Si3H8 on Si-terminated NbSi2(10-12) with 7.8 preadsorbed CH3 per nm², A = 1.53 nm²
functional: rev-vdW-DF2
remark: the surface itself rearranges; it may split as it lands; may include a further rebuilding of the surface
longest Si–H bond in the adsorbed species: 1.50 angstrom
d_Si–Si of the adsorbed species: 2.35 angstrom

Si3H8/Mo3Si(110) (Si-terminated, Si precoverage 8.9 nm⁻²), A = 1.35 nm²
functional: rev-vdW-DF2
longest Si–H bond in the adsorbed species: 1.50 angstrom
d_Si–Si of the adsorbed species: 2.35 angstrom

Si2H6 on acac-precovered Ru(10-15) (1.8 acac/nm²), 1.69 nm² cell, acac: acetylacetonate
functional: rev-vdW-DF2
remark: an adsorbed state may be short-lived; only a state on top of the layer, and a chemisorbed one may have been missed; it may split as it lands
longest Si–H bond in the adsorbed species: 1.50 angstrom
d_Si–Si of the adsorbed species: 2.35 angstrom

Si3H8 adsorbed on Si-terminated TaSi2(10-12) precovered with 15.7 F per nm², A = 1.53 nm²
functional: rev-vdW-DF2
remark: the surface itself rearranges; the layer rearranges into a lower form than its reference; an adsorbed state may be short-lived; it may split as it lands; the layer has a lower arrangement that the search missed; the search may have missed a lower arrangement of the layer; may include a further rebuilding of the surface
longest Si–H bond in the adsorbed species: 1.55 angstrom
d_Si–Si of the adsorbed species: 2.35 angstrom